[r²SCAN+rVV10] YSc2N3 in C2/m, O-for-N substitution (site 3 of 4), site fraction 1/12 (remark: doubtful: it includes the strain energy of another functional's geometry): ΔE_sub = -3.12 eV
[MACE-MPA-0 (machine-learned potential)] CaCu2SnSe4 in I-4, Ni substituting for Cu (site 1 of 2), 1 in 8: ΔE_sub = 0.50 eV
[PBE] B2 NiGa, Pb-for-Ga substitution, site fraction 1/16: ΔE_sub = 2.30 eV
[PBE+D3(BJ)] In2Ga2SSe3 in P3m1, Pb substituting for Ga (next to 1 In and 3 Se), under +1% of biaxial strain in the (0001) plane (on the ordered crystal's own axes), 1 in 8: ΔE_sub = 1.34 eV
[PBEsol] SnSi2CGe2 in P1, Ga-for-Sn substitution (next to 2 C and 2 Ge), site fraction 1/6: ΔE_sub = -0.49 eV
[PBEsol] ordered Mg0.8Zn0.2O in R-3m, Ga-for-Zn substitution, site fraction 1/4: ΔE_sub = 1.39 eV
[WC] In2Ga4P3Sb3 in Pmm2, Zn substituting for Ga (next to 4 Sb), 1 in 8 (remark: doubtful: it includes the strain energy of another functional's geometry): ΔE_sub = 0.38 eV
[PET-OMat-S (machine-learned potential)] NaLiSn4As4 in P-1, Sb-for-Sn substitution (site 1 of 2), site fraction 1/12: ΔE_sub = 0.11 eV
[LDA] GaAlAs2 in Pmn21, Si substituting for Al, 1 in 8 (remark: doubtful: it includes the strain energy of another functional's geometry): ΔE_sub = 1.81 eV
[PET-MAD-S 1.6+D3(BJ) (machine-learned potential)] HfSnS4 in P2/m, Sc-for-Hf substitution, biaxial ε∥ = +1.5% in (100) (parent hex. {0001}), 1/4 substitution: ΔE_sub = 0.60 eV
[PBEsol] ordered Ge0.5Si0.5O2 in I-4, Ga-for-Ge substitution, site fraction 1/5: ΔE_sub = 2.29 eV
[PBEsol] Hf2GaSb3 in P-4m2, Pb-for-Ga substitution, site fraction 1/4: ΔE_sub = 1.30 eV
[PBE] W2AlN in P63/mmc, O-for-N substitution, site fraction 1/8: ΔE_sub = -0.54 eV
[PBEsol] ordered Sn0.25Ge0.75 in R3m, P-for-Ge substitution (next to 1 Ge and 3 Sn), site fraction 1/21: ΔE_sub = 0.13 eV
[PBE+D3(BJ)] Cu2InGaO4 in P-3m1, Sn-for-Ga substitution, site fraction 1/4 (remark: doubtful: it includes the strain energy of another functional's geometry): ΔE_sub = 1.52 eV
[LDA] Ge3Si3N8 in Imm2, Bi substituting for Ge (4-fold site), 1 in 6 (remark: doubtful: it includes the strain energy of another functional's geometry): ΔE_sub = 4.75 eV
[PBE] SrNbRu2Si2 in P4mm, Zr-for-Nb substitution, site fraction 1/4: ΔE_sub = -1.38 eV
[PET-OMat-S (machine-learned potential)] CdZn2S3 in P3m1, Cu-for-Zn substitution (site 2 of 4), site fraction 1/12: ΔE_sub = 1.57 eV
[r2SCAN] Cu3Se2 in Cmm2, P-for-Se substitution (8-fold site), site fraction 1/12 (remark: doubtful: it includes the strain energy of another functional's geometry): ΔE_sub = 0.34 eV
[SevenNet-l3i5 (machine-learned potential)] ordered Ta0.5Nb0.5N in Pmm2, C-for-N substitution (next to 4 Nb and 2 Ta), site fraction 1/16: ΔE_sub = 1.80 eV
[PBEsol] Pt2Al3 in P-3m1, Ge-for-Al substitution (11-fold site), site fraction 1/18: ΔE_sub = 1.18 eV
[MS2] GeSSe in P3m1, Ta substituting for Ge, 1 in 9 (remark: doubtful: it includes the strain energy of another functional's geometry): ΔE_sub = -2.05 eV
[PBE+D3(BJ)] In2AlP2As in P3m1, Se substituting for P (next to 3 Al and 1 In), 1 in 8 (remark: doubtful: it includes the strain energy of another functional's geometry): ΔE_sub = 0.34 eV
[SevenNet-l3i5 (machine-learned potential)] HfTi2N3 in P2/m, S-for-N substitution (site 4 of 4), site fraction 1/12: ΔE_sub = 2.13 eV
[PBEsol] Ga3AlN3P in P3m1, In-for-Ga substitution (site 3 of 3), site fraction 1/12: ΔE_sub = 0.72 eV
[PET-OMat-S (machine-learned potential)] CoNiSi2 in Pmmm, Ir-for-Co substitution, biaxial ε∥ = -3.6% on (100), doping level 1/8: ΔE_sub = 0.46 eV
[PBEsol] ordered In0.25Ga0.75N in P3m1, Cd-for-Ga substitution (site 1 of 3), site fraction 1/12: ΔE_sub = 3.51 eV
[LDA] Al2AsSb in P-4m2, Sn substituting for Sb, 1 in 8 (remark: doubtful: it includes the strain energy of another functional's geometry): ΔE_sub = 1.31 eV
[PBEsol] ordered SnAs0.75P0.25 in Pm-3m, Se-for-P substitution, site fraction 1/4 (remark: doubtful: it includes the strain energy of another functional's geometry): ΔE_sub = -0.94 eV
[PBE] ordered Ta0.5Nb0.5Ru in P4/mmm, W-for-Ta substitution, site fraction 1/8: ΔE_sub = 1.21 eV
[MACE-MPA-0 (machine-learned potential)] vacancy-ordered double perovskite K2PtBr6 in Fm-3m, Te substituting for Br, 1 in 24: ΔE_sub = 1.74 eV
[r2SCAN] Li2TaNbS6 in Pmc21, Hf-for-Ta substitution, site fraction 1/4 (remark: doubtful: it includes the strain energy of another functional's geometry): ΔE_sub = -0.54 eV